Calculated properties

CdIrF₆ (cadmium iridium fluoride) in R3̄, #148 by SevenNet-l3i5 (machine-learned potential) => bulk modulus 16 GPa